Computed values

## PtTiSiGe (space group Pmn2₁, orthorhombic), +3% uniaxial strain along [100]
r2SCAN results
remark: doubtful: the average over energy may be far from the value at the Fermi level itself, and can even change the other way
density of states within about 0.2 eV of the Fermi level: 0.342 states/eV per atom

## RuLaCa₂O₆ (space group R3̄, rhombohedral)
r2SCAN results
remark: not the ground state
volume: 14.0 Å³ per atom